Simulation summary

Task: estimate the r2SCAN result for PaCuGe in P-6m2.
Answer: electrons per atom (filled shells, Pa 6d) 3.3, band centre from the Fermi level (filled shells, Pa 6d) -2.55 eV, electrons per atom (filled shells, Pa 5f) 1.5, band centre from the Fermi level (filled shells, Pa 5f) -1.20 eV, electrons per atom (filled shells, Cu 3d) 9.6 and band centre from the Fermi level (filled shells, Cu 3d) -3.90 eV